Calculations on 4H-ZnS (uniaxial strain ε = +2% along [112̄0]) with PET-MAD-S 1.6 (machine-learned potential) yield an E_strain of 2.087 meV/atom and a longitudinal stress in uniaxial tension (+) or compression (−) of 1.753 GPa.